Computed values

Within LAK on r2SCAN geometries, an O atom (bonded to 1 In and 2 Ga; to 2 In and 2 Ga without the defect; 1.95 Å from the defect) at an O vacancy (charge +2; the missing O was bonded to 1 In, 1 Ga and 1 Zn; nearest metals In at 2.1 Å, Ga at 2.3 Å, Zn at 2.4 Å, In at 3.0 Å and In at 3.4 Å) in am-InGaZnO$_4$ (remark: such values missed their lab check; a learned potential made the glass) is found to have a ¹⁷O quadrupole coupling constant (C_Q) of 4.76 MHz.